Computed values

Compound, Symmetry, Case, Method, Remark, Result, measured
trigonal Al₂Cu, P3̄m1, "neutral carbon interstitial defect, 27-atom cell, Al-rich", PBE+D3(BJ), doubtful: it includes the strain energy of another functional's geometry, formation energy E_f 1.54 eV, -
θ-Al₂O₃(100) surface, C2/m, 5.7 Å film, PBE+D3(BJ), -, electron affinity χ 2.48 eV, Al2O3 (phase not stated): electron affinity 1.92 eV
tetragonal VFePd₃Ni₃, P4̄m2, -, WC, -, DOS near EF (about ±0.4 eV) 0.975 states/eV per atom; spin polarization P close to the Fermi level -15.28 %; largest single-site spin moment (m_max) 3.123 μ_B, -
hexagonal WN(101̄0) surface, P6₃mc, 5.0 Å film, DFT (PBEsol), -, E_surf 1.40 J/m2, -
monoclinic HfTi₃Si₄, Pm, "zirconium substitutional on hafnium, 1 in 4", optB88-vdW, -, DOS near EF (about ±0.4 eV) 0.399 states/eV per atom, -
Al4AsP3, P-43m, -, PW91+SOC, -, theoretical band gap 1.25 eV, -
trigonal InGaSb₂, P3m1, -, MACE-MPA-0 (machine-learned potential), -, second-order elastic constant C44 19.80 GPa; VRH Poisson's ratio 0.289; Vickers hardness HV from an empirical formula 3.292 GPa; aggregate compressional wave velocity VP 3.689 km s⁻¹; S-wave velocity of the polycrystalline material 2.009 km s⁻¹; θD from elastic constants 208.2 K, -
monoclinic CoNi₃GeSi₃, Pm, "neutral germanium antisite on the nickel site (next to 2 Co, 2 Ge, 2 Ni and 4 Si), 32-atom cell, from the pure elements", PET-OMat-S (machine-learned potential), -, formation energy E_f 2.49 eV, -
trigonal TiNbB₄, P3̄m1, "neutral vacant boron site, 54-atom cell, from the pure elements", PET-OMat-S (machine-learned potential), -, formation energy E_f 1.86 eV, -
rhombohedral Hf₃Si₃N₈, R3, "neutral vacant silicon site, 28-atom cell, from the pure elements", DFT-LDA, doubtful: it includes the strain energy of another functional's geometry, formation energy E_f 6.95 eV, -
Ge2CO2, I-4m2, "sheet, 5 layers", SCAN, -, me* 0.29 m_e, -
monoclinic ZrSnS₂Se₂, Pm, "sheet, 1 layer", DFT-LDA, -, DOS near EF (about ±0.2 eV) 0.191 states/eV per atom, -